First-principles data

monoclinic zirconium dioxide (No. 14), mercury substituting for zirconium (HgZr), spin-polarized, total moment 0 μB at charge state 0 and 1 μB at charge state -1, not the lowest-energy structure but a metastable one at charge state -1; HISS (remark: one charge is never the lowest (negative U); the host also self-traps holes; such values missed their lab check); spectral width of the emission at T = 0 K (h⁺ capture, initial q = -1): 0.48 eV
m-hafnia, copper substituting for hafnium (CuHf), spin-polarized, total moment 1 μB at charge state 0 and 2 μB at charge state -1, not the lowest-energy structure but a metastable one at charge state 0; HISS (remark: the same atoms are lower as another defect; may be a broken-symmetry spin state; the spin is unsure; such values missed their lab check); PL band width W(0 K) for electron capture by the 0 state: 0.55 eV
beta-gallium(III) oxide, pair made of the oxygen vacancy and the oxygen vacancy (VO–VO), 3-fold Ga-coordinated O site (mean distance 1.87 Å) and 3-fold Ga-coordinated O site (mean distance 1.87 Å), total magnetic moment 1 μB for q = +1 and 0 μB for q = 0, metastable configuration for q = +1; r²SCAN (remark: one charge is never the lowest (negative U); such values missed their lab check); PL band width W(0 K) for electron capture by the +1 state: 0.52 eV
α-aluminum oxide, palladium substituting for aluminum (PdAl), net spin moment: 1 μB for charge 0, 2 μB for charge -1; r²SCAN (remark: such values missed their lab check); PL band width W(0 K) for electron capture by the 0 state: 0.76 eV
4H-SiC (P63mc), Ir on Si's site, on the hexagonal site of Si, net spin 0 μB at charge +1 and 1 μB at charge 0; HSE06 (remark: such values missed their lab check); PL band width W(0 K) for electron capture by the +1 state: 0.36 eV; spectral width of the emission at T = 0 K (h⁺ capture, initial q = 0): 0.36 eV
silicon, substitutional bismuth (BiSi), net spin moment: 0 μB for charge +1, 1 μB for charge 0; HSE06 (remark: depends on the cell's size; such values missed their lab check); spectral width of the emission at T = 0 K (h⁺ capture, initial q = 0): 0.05 eV
bixbyite In2O3 (Ia-3), Mo on In's site, on the In site with 6 O neighbours at a mean 2.19 Å, net spin 1 μB at charge +2 and 2 μB at charge +1, in a metastable form at charge +2; r²SCAN (remark: the host also self-traps holes; such values missed their lab check); spectral width of the emission at T = 0 K (h⁺ capture, initial q = +1): 0.49 eV
beta-silicon nitride, arsenic substituting for silicon (AsSi), net spin moment: 0 μB for charge +1, 1 μB for charge 0; HISS (remark: one charge is never the lowest (negative U); such values missed their lab check); spectral width of the emission at T = 0 K (h⁺ capture, initial q = 0): 0.75 eV